RPBE//rev-vdW-DF2 gives the reaction Ru(chd)(CO)2* → Ru(chd)(CO)* + CO* on Ru(0001) (chd: 1,3-cyclohexadiene) (remark: this method puts whole depositions too far uphill) a ΔrE for separately adsorbed species of 0.28 eV.